PBEsol predicts that C4OsSc3 (Immm) (relaxed using the r2SCAN functional, a the shortest axis and c the longest) has a resistivity–mean free path product for transport along a, constant-λ approximation of 26.4 ×10⁻¹⁶ Ω m², a ρ₀λ product along b (constant mean free path approximation) of 8.71 ×10⁻¹⁶ Ω m², a c-axis ρ₀λ figure of merit in the constant-mean-free-path approximation of 44.2 ×10⁻¹⁶ Ω m² and a ρλ (constant λ, from direction-averaged σ) of 17.1 ×10⁻¹⁶ Ω m².